Calculated properties

* initially bare monoclinic HfO2(-111), after adding 10.7 HF per nm², one impact of a neutral 25 eV Ar atom, incident along the normal, aimed at a point 0.1 Å from the highest Hf atom, on a line that passes 1.08 Å from F 1.5 Å above the top and 1.79 Å from F 0.9 Å above the top, slab at 0 K, depths below the host's highest atom, negative above it: r2SCAN molecular dynamics (remark: one trajectory, not a mean) instantaneous penetration depth of the projectile at 44 fs -1.83 angstrom, instantaneous penetration depth of the projectile at 57.5 fs -2.37 angstrom, instantaneous penetration depth of the projectile at 71 fs -2.92 angstrom, instantaneous penetration depth of the projectile at 83.6 fs -3.43 angstrom
* restructured amorphous SiO2 surface bearing OH groups following uptake of 0.7 HCl per nm², removal of one surface atom as H2O(g), surface area of 1.45 nm² per cell: rev-vdW-DF2//r2SCAN+rVV10 (remark: not checked against measurements; a rebuilt layer, which a real surface needn't reach; an upper bound; one patch of a glass that a learned potential made) energy cost of removal at the easiest site found, with any ligands abstracted from the surface 0.99 eV
* one boron atom introduced into the amorphous Ti35Al15N50 structure, in one cell, at the most stable site, with nearby atoms N 1.52, Al 2.17, Ti 2.28, Ti 2.45, Ti 2.56, Ti 2.57, Ti 2.67 Å away: r2SCAN (remark: a most stable site has a host atom moved to another place, and a lower one may have been missed; a learned potential made the glass) lowest of the three local vibrational mode (LVM) frequencies of B in the frozen host 401 cm⁻¹, B vibrational frequency (host atoms fixed, middle of three modes) 553 cm⁻¹, vibrational frequency ν_max of B (highest of 3 modes, fixed host) 712 cm⁻¹
* Si dangling bond (backed by three N) with the Si replaced by B, near the interface of Si3N4 on the polar faces of GaN, Si3N4/GaN interface #2 (N-polar, (000-1)), 5.1 Å on the amorphous Si3N4 side: r2SCAN (remark: one site in one model; not checked against measurements) passivation reaction energy (negative if exothermic) exchanging atoms with α-rhombohedral B and Si (Fermi level at mid-gap of GaN) -1.35 eV
* cobalt silicide CoSi [P2_13], free-standing 1.1 nm thick (100) film, 20-atomic-layer slab, both surfaces Co/Si-terminated and cut 0.87 Å above the next Co/Si layer, ordered Cl adlayer on the top surface at 5.2 atoms/nm²: PBEsol on rescaled r2SCAN geometries (remark: this method missed its lab check on elements' work functions) average work function of the top and bottom surfaces 4.98 eV
* inward migration of atomic hydrogen at the (111) surface of molybdenum, 9.7 at./nm² of adsorbed H (5 per simulation cell), weakest-bound atom migrating from the shallower (≤ 2.15 Å) to the deeper (2.15–4.3 Å) subsurface region, most stable site in each, others as surface spectators: rev-vdW-DF2 (remark: not checked against measurements) overall electronic energy barrier (w/o ZPVE) 0.18 eV, zero-point energy correction to the barrier -0.04 eV, kinetic prefactor (300 °C) 1.1e+13 s⁻¹
* the aqueous cleavage of the Ga-N bond of GaF2(H2O)-NHGa(OH)2(H2O) (a cluster model of GaN) by F⁻, 3 further explicit waters, etchant at 1 mol/L, a path on which the metal first binds the new group: ωB97M-V/SMD//B3LYP-D4 (remark: this method missed its lab check; the change with temperature is unreliable; the metal has fewer neighbors than in many solids, so may react far more easily than its film; the metal may hold too few waters; ωB97M-V's barriers on metals are below measured ones; forms with a further bridge, which can be much lower, were left out) Δ‡G at 80 °C (greatest increase from the reactants or any preceding local minimum) 60.3 kJ mol⁻¹, per-bond log10 TST rate (rate in s⁻¹) for 1 M etchant at T = 80 °C 3.9
* amorphous mixed oxide of indium, gallium and zinc in the atomic proportions 2:1:1, Zn atom (bonded to 4 O; 3.72 Å from the defect) at an O vacancy holding one H (charge -1; as H on metal; the missing O was bonded to 1 Ga and 2 Zn; nearest metals Zn at 1.6 Å, Ga at 1.6 Å, Zn at 2.6 Å, Zn at 2.7 Å and Zn at 3.4 Å): HSE06 on r2SCAN geometries (remark: such values missed their lab check; a learned potential made the glass; it may ionize in a larger cell; metals trap two of the electrons, and in HSE06 such forms are almost never as stable as charge +1) ⁶⁷Zn quadrupole coupling constant (C_Q) 17.9 MHz